Calculated properties

When the reaction Hf(NH3)I3* → Hf(NH3)I2* + I* on Hf/N-terminated HfN(100) is calculated with r2SCAN+rVV10//rev-vdW-DF2 (remark: this method puts whole depositions too far uphill), the ΔrE for separately adsorbed species is -0.01 eV. We ran RPBE//rev-vdW-DF2 on the reaction NH3* → NH2* + H* on Ir(111) precovered with 1.9 (Cp) per nm² (1.61 nm² cell) (remark: not checked against measurements; the layer rearranges into a lower form than its reference; the layer has a lower arrangement that the search missed) and found that its ΔrE for separately adsorbed species is 0.34 eV. We ran r2SCAN+rVV10 on the reaction Mg-O + HCl → Mg-Cl + H-O of one molecule with one Mg-O bond in amorphous MgSiO3 (mean over 3 typical bonds) (remark: this method missed its lab check on reaction energies; a learned potential made the glass; the search is unsure in glasses with a metal; many such bonds gave no path; includes a settling of the glass itself; at some sites it includes a lasting rearrangement of the glass; at some sites it includes a settling of the glass itself) and found that its ΔE_rxn (vs. free molecule + empty glass, negative = favourable) is 0.21 eV. We ran RPBE//r2SCAN+rVV10 on the reaction O-H* + Ga(NEt2)3 → O-Ga(NEt2)2* + HNEt2 (first ligand exchange) on hydroxylated β-Ga2O3(010), with 5.8 terminal OH and 5.8 bridging OH per nm² (1.37 nm² cell) (remark: not checked against measurements; other bonds change too) and found that its reaction energy ΔE, separated reactants → separated products is 0.95 eV and its energy cost of desorbing the gaseous product from the surface is 0.14 eV. When the reaction AlH2* + NiCl2* → AlH2Cl* + NiCl* on Al-terminated Ni2Al3(10-11) is calculated with RPBE//rev-vdW-DF2 (remark: this method puts whole depositions too far uphill), the ΔrE for separately adsorbed species is -0.19 eV. When H abstraction from HCOOH* forming HCOO* and H* on Mo(321) functionalized with 1.8 acac per nm² (1.67 nm² cell, acac: acetylacetonate) is calculated with r2SCAN+rVV10//rev-vdW-DF2 (remark: not checked against measurements; the layer has a lower arrangement that the search missed), the ΔrE for separately adsorbed species is -1.80 eV. When the reaction Mo(CO)6* → Mo(CO)5* + CO* on Si-terminated Mo5Si3(110) is calculated with RPBE//rev-vdW-DF2 (remark: this method puts whole depositions too far uphill; a ligand is bound by another atom than usual), the ΔrE for separately adsorbed species is -1.25 eV. We ran ωB97M-V//r2SCAN+rVV10 on the reaction O-H* + WF6 → O-WF5* + HF (first ligand exchange) on AlN(10-10) with OH on every surface Al and H on every surface N, one per atom (A = 0.93 nm² per surface cell) (remark: not checked against measurements) and found that its reaction energy ΔE, separated reactants → separated products is -0.53 eV, its energy change from separated reactants to products still adsorbed on the surface is -1.20 eV and its energy cost of desorbing the gaseous product from the surface is 0.67 eV. We ran rev-vdW-DF2 on the reaction Al(dmap)I2* → Al(dmap)I* + I* on Al-terminated NiAl(100) (dmap: 1-dimethylamino-2-propoxide) (remark: this method puts whole depositions too far uphill) and found that its ΔrE for separately adsorbed species is -0.29 eV. We ran r2SCAN+rVV10//rev-vdW-DF2 on the Cl-transfer step SiCl2N(C(CH3)(NCH(CH3)2))(CH(CH3)2)* → SiClN(C(CH3)(NCH(CH3)2))(CH(CH3)2)* + Cl* on the Ni/Si-terminated NiSi(010) surface (axes b < a < c) (remark: not checked against measurements) and found that its ΔrE for separately adsorbed species is -0.46 eV. We ran RPBE//r2SCAN+rVV10 on the reaction O-H* + O-Zr(NEtMe)3* → (O)2Zr(NEtMe)2* + HNEtMe (later ligand exchange; following O-H* + Zr(NEtMe)4 → O-Zr(NEtMe)3* + HNEtMe; the grafted Zr is bonded to one O and two OH of the surface) on hydroxylated α-Al2O3(0001), with 15.3 bridging OH per nm² (1.37 nm² cell) (remark: not checked against measurements) and found that its energy of reaction including desorption of the gaseous product is -0.67 eV, its best-site reaction energy to the separated products is -1.06 eV, its energy of reaction to the adsorbed products, without desorption is -0.25 eV and its ΔE for desorption of the volatile product is -0.42 eV. We ran r2SCAN+rVV10 on the reaction Si-O + H2 → Si-H + H-O of one molecule with one Si-O bond in SiO2 (amorphous, low density) (at a typical Si–O–Si linkage of 129°, breaking bond 1.62 Å, target Si bonded to 4 O, leaving O to 2 Si) (remark: this method missed its lab check on reaction energies; the glass is a bond-switching model) and found that its ΔE_rxn (vs. free molecule + empty glass, negative = favourable) is 1.62 eV. When the splitting of surface-bound SiH2I2 into surface-bound SiHI2 and one hydrogen adatom on the Si termination of C54-TiSi2(111) precovered with N(CH3)2 at an areal density of 3.7 nm⁻² (in-plane cell area 1.36 nm²) is calculated with optB88-vdW//rev-vdW-DF2 (remark: not checked against measurements; it may split as it lands; the layer rearranges into a higher form than its reference, and a lower one may exist), the ΔrE for separately adsorbed species is -0.39 eV. We ran ωB97M-V//r2SCAN+rVV10 on the reaction H* + H* → H2(g) (recombinative desorption) at two bonded surface atoms (Ga-H and As-H) on otherwise clean (110) surface of GaAs subjected to −1.5% strain in the surface plane (A = 1.31 nm² per surface cell) (remark: not checked against measurements) and found that its energy change of reaction, final state = separated products is 0.21 eV, its pre-desorption reaction energy (to adsorbed products) is 0.10 eV and its energy cost of desorbing the gaseous product from the surface is 0.11 eV. When the reaction Si3H8* → SiH3SiH2SiH2* + H* on Si-terminated NbSi2(10-12) precovered with 7.8 CH3O per nm² (in-plane cell area 1.53 nm²) is calculated with optB88-vdW//rev-vdW-DF2 (remark: not checked against measurements; the surface itself rearranges; an adsorbed state may be short-lived; it may split as it lands; the layer rearranges into a higher form than its reference, and a lower one may exist), the ΔrE for separately adsorbed species is 0.55 eV. We ran r2SCAN+rVV10 on the reaction Si-O + H2 → Si-H + H-O of one molecule with one Si-O bond in Hf2Si2O5N2 with an amorphous structure (lowest obtained in a survey of bonds of the same type) (remark: this method missed its lab check on reaction energies; a learned potential made the glass; the search is unsure in glasses with a metal) and found that its ΔE_rxn (vs. free molecule + empty glass, negative = favourable) is 0.04 eV.